Calculated properties

crystal  functional  remark  density of the dielectric [g/cc]  optical dielectric constant of the insulator
a-BeHfO3/GaN interface  r2SCAN  a learned potential made the glass  7.04  3.65
amorphous AlTaO4 on GaN  r2SCAN  a learned potential made the glass  5.26  3.22
a-BaTiO3/4H-SiC interface  r2SCAN  a learned potential made the glass  4.27  3.42
a-Al0.5Y0.5O1.09N0.27/4H-SiC interface  r2SCAN  a learned potential made the glass  4.07  3.61
a-YO0.91N0.39/4H-SiC interface  r2SCAN  a learned potential made the glass  4.78  4.55